First-principles data

compound, space group, case, expt., theory, remark, formation energy [eV per atom]
Nb₂Cd₃Sb₃P, R3m, -, -, LAK, doubtful: it includes the strain energy of another functional's geometry, 0.11
CsRbPdBr₆, F4̄3m, -, -, LDA, doubtful: it includes the strain energy of another functional's geometry, -1.39
Nb6CN2, P312, -, -, PET-MAD-S 1.6 (machine-learned potential), -, -0.91
Si₂CGe, R3m, -, -, PET-MAD-S 1.6 (machine-learned potential), -, 0.38
HfSnO₄, Pmma, -, -, SevenNet-l3i5 (machine-learned potential), -, -2.28
GeBi2Te4, R3m, "sheet, 1 layer", -, rev-vdW-DF2, -, -0.12
SnPt3S3Se3Te2, Pm, -, -, MACE-MPA-0 (machine-learned potential), doubtful: it relaxed to a cell whose proportions differ from the given one's by over 8%, -0.33
ScInGaN₃, P2₁/m, -, -, PBEsol, doubtful: it includes the strain energy of another functional's geometry, -0.85
Ta₂MoWSe₈, Imm2, -, -, PBEsol, doubtful: it includes the strain energy of another functional's geometry, -0.70
ordered In₀.₅Ga₀.₅N, R3̄m, -, -, r2SCAN, -, 0.01
Ga₂AlSb₂As, Cm, -, -, r2SCAN, doubtful: it includes the strain energy of another functional's geometry, -0.31
Ni₂PtFe₃, C2/m, -, -, PBEsol, doubtful: it includes the strain energy of another functional's geometry, -0.02
CdSnP₂, P3m1, -, CdSnP2 (I-42d): formation enthalpy -89.8 kJ/mol, PBEsol, -, 0.00
ordered Zr₀.₅Ti₀.₅Si, Pmn2₁, -, -, MACE-MPA-0 (machine-learned potential), -, -0.84
In₂Si₂O₇, C2/m, -, -, revPBE, doubtful: it includes the strain energy of another functional's geometry, -2.01
ordered Sc₀.₈In₀.₂N, I4/mmm, -, -, PBE, -, -1.44
Sr₃CuFe₂O₆, Pmmm, -, -, PBEsol, -, -1.98
Pt₂S₂SeTe, Pm, -, -, PBE, doubtful: it includes the strain energy of another functional's geometry, -0.33
BaSrTiSnO6, F-43m, -, -, PBEsol, -, -2.75
ZrSc₂N₃, Immm, -, -, PBEsol, -, -2.10
SrCl2, Pnnm, -, "SrCl2 (cubic, Fm-3m): formation enthalpy -828.9 kJ/mol (298 K)", PBEsol, -, -2.52
BaPb₂Ti₃O₉, P3m1, -, -, revPBE, -, -2.50
In₈AsPSb₆, Imm2, -, -, r2SCAN, -, -0.25
Co₂ZrSi₂, I4/mmm, -, -, LDA, -, -0.86